compound, system, functional, remark, isotropic hyperfine coupling to arsenic-75 [MHz], ⁷⁵As anisotropic hyperfine constant b (A∥ = a + 2b) [MHz]
zinc-blende GaAs, "Ga antisite on the As site adjacent to As-site N, charge 0, spin 1, about Cs symmetry, nucleus: As with 4 Ga at 2.45 to 2.52 Å, 3.91 Å from the atom with the most spin, mean of 2 alike", PBEsol on HSE06 geometries, the ground state is unsure; the isotropic part lacks core polarization; in a test radical the isotropic part was over 25% off the all-electron value, 17.1, 9.64